First-principles data

Formula & Case & Functional & Remark & Binding energy (positive if bound) relative to 4 separate atoms of interstitial H 7.0 Å into the 4H-SiC (Fermi level at the VBM of 4H-SiC) [eV] & Binding energy (positive if bound) relative to 4 separate atoms of interstitial H 7.0 Å into the 4H-SiC (Fermi level at mid-gap of 4H-SiC) [eV] & Binding energy (positive if bound) relative to 4 separate atoms of interstitial H 7.0 Å into the 4H-SiC (Fermi level at the CBM of 4H-SiC) [eV] \\
\hline
C vacancy with added 4 H near the interface of SiO2 on the polar faces of 4H-SiC & 3.8 Å from the SiO$_2$/4H-SiC(0001) Si-face interface (interface 1), on the 4H-SiC side & HSE06 & one site in one model; not checked against measurements & 1.26 & 9.30 & 3.81 \\